Computed values

Crystal, System, Functional, Remark, Result
V_As+H near the interface of Al2O3 and Ga-terminated GaAs(001), "distance into GaAs from interface 1: 1.7 Å (upper cation-terminated (001) face of GaAs, Al2O3 overlayer)", hybrid DFT (HSE06), one site in one model; a metastable level; includes a wider rearrangement of the stack; its depth differs with its charge; this method missed its lab check, defect transition level (-1/-2) above E_V of GaAs 0.90 eV
interstitial H near the interface of HfO2 on GaAs(110), "6.2 Å into the GaAs from interface 2, the lower (110) face of GaAs against HfO2, bonded to 1 As + 1 Ga at charge +1, bonded to 1 Ga at charge -1", hybrid DFT (HSE06), one site in one model; its depth differs with its charge; this method missed its lab check, defect transition level (+1/-1) above E_V of GaAs 0.80 eV; depth of the (+1/-1) level below the GaAs conduction band minimum 0.45 eV; Fermi level above the amorphous HfO2 VBM at which charge states +1 and -1 have equal formation energy 3.98 eV; depth of the (+1/-1) defect level below the conduction band edge of amorphous HfO2 1.57 eV
interstitial H near the interface of pseudomorphic Al0.25Ga0.75As on GaAs(001), "2.8 Å into the Al0.25Ga0.75As from interface 1, bonded to 1 As + 1 Ga at charge +1, bonded to 1 Al at charge -1", HISS, one site in one model; a metastable level in HSE06; its depth differs with its charge; the same calculation in HSE06 missed its lab check, defect transition level (+1/0) above E_V of GaAs 1.40 eV